First-principles data

Calculations on CaReO3 (P21/m) with r2SCAN yield a magnetic moment per atom of 0.00 μ_B/atom.
With r²SCAN+rVV10, we obtain for YCuBr4 (I41/a) a magnetic moment per atom of 0.00 μ_B/atom.